Simulation summary

| Crystal | Space group | System | Functional | Result |
|---|---|---|---|---|
| α-quartz SiO2 | P3221 | Ge on Si's site next to interstitial O, charge -1, spin 1/2, about C1 symmetry, nucleus: O with 1 Si at 1.70 Å and 1 Ge at 1.91 Å, part of the defect and with the most spin | HSE06 | ¹⁷O A_iso -9.89 MHz; A_dip(¹⁷O) (A∥ = A_iso + 2A_dip) -91.9 MHz; ¹⁷O quadrupole coupling constant -7.82 MHz; quadrupole asymmetry parameter 0.89; net unpaired spin inside the atomic Voronoi polyhedron 0.543 electrons; s-orbital spin population in the atom's PAW sphere 0.006 electrons |
| baddeleyite-type HfO2 | - | N interstitial (N_{i}), charge +2, spin 1/2, about C1 symmetry, nucleus: O with 1 N at 1.35 Å and 3 Hf at 2.21 to 2.43 Å, 1.35 Å from the atom with the most spin | DD-PBE0 on HSE06 geometries | ¹⁷O A_iso -16.0 MHz; A_dip(¹⁷O) (A∥ = A_iso + 2A_dip) -26.4 MHz; ¹⁷O quadrupole coupling constant -11.4 MHz; net unpaired spin inside the atomic Voronoi polyhedron 0.139 electrons |